DFT results

## LiAl2NbN4 in Pmn2_1
r²SCAN results
net magnetic moment: 0.0 μB/atom

## Na4TeO5 in I4/m
r²SCAN results
net magnetic moment: 0.0 μB/atom

## lithium metaborate in P-4m2
r²SCAN results
net magnetic moment: 0.0 μB/atom

## alpha-PbO2-type GeO2 in Pbcn
PBEsol results
net magnetic moment: 0.0 μB/atom

## LiBa4AgRe2N8 in Pm
r²SCAN results
net magnetic moment: 0.0 μB/atom

## AuGaTe2 in I-42d
r²SCAN results
net magnetic moment: 0.0 μB/atom

## PaOs2 in C2221
r²SCAN results
net magnetic moment: 0.0 μB/atom

## Cu2AsPS2 in P3_1
r²SCAN results
net magnetic moment: 0.0 μB/atom